First-principles data

Q: What does harmonic transition-state theory on r2SCAN+rVV10//rev-vdW-DF2 give for the reaction CH2CH(CH)O* → CHCH(CH)O* + H* on Rh(100) (remark: the same calculation in rev-vdW-DF2 missed its lab check on barriers)?
A: The base-10 logarithm of the forward reaction rate constant in s⁻¹ at 200 °C is 7.9, the base-10 logarithm of the forward reaction rate constant in s⁻¹ at 300 °C is 8.9, the base-10 logarithm of the forward reaction rate constant in s⁻¹ at 400 °C is 9.5 and the log10 of the backward rate constant in site⁻¹ s⁻¹ at 300 °C and unit coverages is 7.7.

Task: estimate the harmonic transition-state theory on rev-vdW-DF2 result for the cleavage of CH3CH2I* into CH3CHI* and H* on the (0001) face of ruthenium predosed with 1.9 chd per square nanometre (1.59 nm² cell, chd: 1,3-cyclohexadiene) (remark: this method missed its lab check on clean surfaces' barriers; only an estimate, as no saddle converged; further bonds break past the saddle).
Answer: base-10 logarithm of the forward reaction rate constant in s⁻¹ at 200 °C -0.8, base-10 logarithm of the forward reaction rate constant in s⁻¹ at 300 °C 1.6 and base-10 logarithm of the forward reaction rate constant in s⁻¹ at 400 °C 3.3